First-principles data

[hybrid DFT (HSE06)] BaIn2 (P6/mmm, #191): average volume per atom = 36.4 Å³ per atom